DFT results

Q: What does PBEsol give for SnZr₂Sb₃ (P4̄m2)?
A: The phonon-limited resistivity at 300 K along the best direction is 26.52 μΩ cm, the ratio of the highest to the lowest resistivity by direction is 4.55, the phonon-limited resistivity at 77 K by Ziman's formula is 6.41 μΩ cm, the rise of the phonon-limited resistivity with temperature at 300 K is 0.35 % per K, the Drude lifetime of the electrons at 300 K is 12.1 fs and the plasma energy in PBEsol is 3.36 eV.

Q: What does PBEsol give for Li₇B₂ (P6̄m2)?
A: The phonon-limited resistivity at 300 K along the best direction is 10.68 μΩ cm, the ratio of the highest to the lowest resistivity by direction is 3.92, the phonon-limited resistivity at 77 K by Ziman's formula is 1.56 μΩ cm, the rise of the phonon-limited resistivity with temperature at 300 K is 0.42 % per K, the Drude lifetime of the electrons at 300 K is 12.4 fs and the plasma energy in PBEsol is 5.27 eV.

Q: What does PBEsol give for InCuPt₂ (P4/mmm)?
A: The phonon-limited resistivity at 300 K along the best direction is 5.43 μΩ cm, the ratio of the highest to the lowest resistivity by direction is 1.66, the phonon-limited resistivity at 77 K by Ziman's formula is 1.46 μΩ cm, the rise of the phonon-limited resistivity with temperature at 300 K is 0.35 % per K, the Drude lifetime of the electrons at 300 K is 26.3 fs and the plasma energy in PBEsol is 5.02 eV.

Q: What does PBEsol give for YbRu2P2 (I4/mmm)?
A: The phonon-limited resistivity at 300 K along the best direction is 7.05 μΩ cm, the ratio of the highest to the lowest resistivity by direction is 1.99, the phonon-limited resistivity at 77 K by Ziman's formula is 1.30 μΩ cm, the rise of the phonon-limited resistivity with temperature at 300 K is 0.39 % per K, the Drude lifetime of the electrons at 300 K is 30.5 fs and the plasma energy in PBEsol is 3.90 eV.

Task: estimate the PBEsol result for NiAs-type titanium monoantimonide.
Answer: phonon-limited resistivity at 300 K along the best direction 25.16 μΩ cm, ratio of the highest to the lowest resistivity by direction 3.80, phonon-limited resistivity at 77 K by Ziman's formula 8.33 μΩ cm, rise of the phonon-limited resistivity with temperature at 300 K 0.36 % per K, Drude lifetime of the electrons at 300 K 12.5 fs and plasma energy in PBEsol 2.81 eV

Q: What does PBEsol give for Yb2CdPb (P4/mmm)?
A: The phonon-limited resistivity at 300 K along the best direction is 14.05 μΩ cm, the ratio of the highest to the lowest resistivity by direction is 1.44, the phonon-limited resistivity at 77 K by Ziman's formula is 3.56 μΩ cm, the rise of the phonon-limited resistivity with temperature at 300 K is 0.339 % per K, the Drude lifetime of the electrons at 300 K is 18.7 fs and the plasma energy in PBEsol is 4.09 eV.

Q: What does PBEsol give for HgMg₂ (P6̄2m)?
A: The phonon-limited resistivity at 300 K along the best direction is 9.48 μΩ cm, the ratio of the highest to the lowest resistivity by direction is 1.05, the phonon-limited resistivity at 77 K by Ziman's formula is 1.86 μΩ cm, the rise of the phonon-limited resistivity with temperature at 300 K is 0.35 % per K, the Drude lifetime of the electrons at 300 K is 15.1 fs and the plasma energy in PBEsol is 5.75 eV.

Task: estimate the r²SCAN result for InMg₅Si (P4/mmm).
Answer: phonon-limited resistivity at 300 K along the best direction 14.75 μΩ cm, ratio of the highest to the lowest resistivity by direction 1.18, phonon-limited resistivity at 77 K by Ziman's formula in r2SCAN 2.50 μΩ cm, rise of the phonon-limited resistivity with temperature at 300 K in r2SCAN 0.364 % per K, Drude lifetime of the electrons at 300 K in r2SCAN 12.6 fs and plasma energy in r2SCAN 5.00 eV

Q: What does PBEsol give for CaRu2P2 (I4/mmm)?
A: The phonon-limited resistivity at 300 K along the best direction is 12.42 μΩ cm, the ratio of the highest to the lowest resistivity by direction is 1.43, the phonon-limited resistivity at 77 K by Ziman's formula is 1.85 μΩ cm, the rise of the phonon-limited resistivity with temperature at 300 K is 0.39 % per K, the Drude lifetime of the electrons at 300 K is 17.7 fs and the plasma energy in PBEsol is 4.22 eV.

Q: What does PBEsol give for TaHf₃C₄ (Pm3̄m)?
A: The phonon-limited resistivity at 300 K along the best direction is 13.63 μΩ cm, the ratio of the highest to the lowest resistivity by direction is 1.00 and the resistivity at 300 K of a square wire 8 nm wide is 22.0 μΩ cm.

Task: estimate the r²SCAN result for scandium monobismuthide (ScBi) (P6₃/mmc).
Answer: phonon-limited resistivity at 300 K along the best direction 21.51 μΩ cm, ratio of the highest to the lowest resistivity by direction 1.37, phonon-limited resistivity at 77 K by Ziman's formula in r2SCAN 3.52 μΩ cm, rise of the phonon-limited resistivity with temperature at 300 K in r2SCAN 0.36 % per K, Drude lifetime of the electrons at 300 K in r2SCAN 42.8 fs and plasma energy in r2SCAN 2.20 eV

Q: What does PBEsol give for B20 AlPt (P2₁3)?
A: The phonon-limited resistivity at 300 K along the best direction is 24.77 μΩ cm, the ratio of the highest to the lowest resistivity by direction is 1.00, the phonon-limited resistivity at 77 K by Ziman's formula is 4.32 μΩ cm, the rise of the phonon-limited resistivity with temperature at 300 K is 0.36 % per K, the Drude lifetime of the electrons at 300 K is 25.6 fs and the plasma energy in PBEsol is 2.78 eV.